Simulation summary

MN12-SX run on CsKS (cesium potassium sulfide) (Pnma, orthorhombic) finished: absorption edge at α = 10 μm⁻¹ = 3.741 eV, reflectance at 589 nm = 11.98 %, optical constant n at 589 nm = 2.059, imaginary refractive index (589 nm) = 0.000, optical constant n at 193 nm = 1.447, imaginary refractive index (193 nm) = 1.062
HLE16 run on ordered Sb2Se0.5Te2.5 (P2/m, monoclinic) finished: absorption edge at α = 10 μm⁻¹ = 1.105 eV, reflectance at 589 nm = 65.92 %, optical constant n at 589 nm = 5.587, imaginary refractive index (589 nm) = 4.711, optical constant n at 193 nm = 1.001, imaginary refractive index (193 nm) = 0.809
r2SCAN run on ordered Ag2Sn0.5Si0.5STe2 (Cm, monoclinic) finished: absorption edge at α = 10 μm⁻¹ = 0.988 eV, reflectance at 589 nm = 27.46 %, optical constant n at 589 nm = 3.092, imaginary refractive index (589 nm) = 0.554, optical constant n at 193 nm = 1.714, imaginary refractive index (193 nm) = 1.774
HSE06 run on ordered Ba0.25Sr0.75O2 (Pmm2, orthorhombic) finished: absorption edge at α = 10 μm⁻¹ = 5.990 eV, reflectance at 589 nm = 6.788 %, optical constant n at 589 nm = 1.705, imaginary refractive index (589 nm) = 0.000, optical constant n at 193 nm = 1.869, imaginary refractive index (193 nm) = 0.172
rMGGAC run on B2CS (I-42d, tetragonal) finished: absorption edge at α = 10 μm⁻¹ = 4.696 eV, reflectance at 589 nm = 21.43 %, optical constant n at 589 nm = 2.724, imaginary refractive index (589 nm) = 0.000, optical constant n at 193 nm = 4.088, imaginary refractive index (193 nm) = 0.813
HSEsol run on Sr2GeAs2 (P21/c, monoclinic) finished: absorption edge at α = 10 μm⁻¹ = 1.606 eV, reflectance at 589 nm = 34.73 %, imaginary refractive index (589 nm) = 1.072, optical constant n at 193 nm = 1.504, imaginary refractive index (193 nm) = 2.047
PBEsol run on ZnYInGeN4 (C2, monoclinic) finished: absorption edge at α = 10 μm⁻¹ = 2.728 eV, reflectance at 589 nm = 24.72 %, optical constant n at 589 nm = 2.929, imaginary refractive index (589 nm) = 0.355, optical constant n at 193 nm = 1.956, imaginary refractive index (193 nm) = 1.824
r2SCAN run on CsHg2TlTeSe3 (P1, triclinic) finished: absorption edge at α = 10 μm⁻¹ = 2.052 eV, reflectance at 589 nm = 32.09 %, optical constant n at 589 nm = 3.492, imaginary refractive index (589 nm) = 0.624, optical constant n at 193 nm = 1.693, imaginary refractive index (193 nm) = 1.374